First-principles data

clean GaN(000-1)-(2×2) with Ga adatoms, neutral Si atom on Ga's site, A = 1.05 nm² per surface cell by r2SCAN+rVV10 (remark: the polar slab has an unscreened field; the reference has a trapped carrier, so it depends on that one's depth) → mean length of the Si atom's bonds to the host (in an adatom's place) 2.20 Å, average Si–host bond length for Si in the second atomic layer 1.76 angstrom, mean length of the Si atom's bonds to the host (in the fourth atomic layer) 1.77 Å, mean Si-host bond distance (Si in the 6th atomic layer) 1.77 angstrom
clean GaAs(110), neutral Si atom on Ga's site, 1.35 nm² cell by r2SCAN+rVV10 → avg. Si-host bond length (top atomic layer) 2.37 angstrom, average Si–host bond length for Si in the second atomic layer 2.39 angstrom, ⟨d(Si–host)⟩ for Si in atomic layer 3 2.39 angstrom, mean length of the Si atom's bonds to the host (in the fourth atomic layer) 2.39 Å, mean Si-host bond distance (Si in the 6th atomic layer) 2.40 angstrom
clean AlN(11-20) surface, reaction Si (adatom) + Al (top layer) → Si (top layer) + Al (adatom) (incorporation of an adatom), A = 1.07 nm² per surface cell by r2SCAN+rVV10 (remark: includes a rearrangement of the surface) → mean silicon–host bond length with silicon in the outermost layer 1.98 angstrom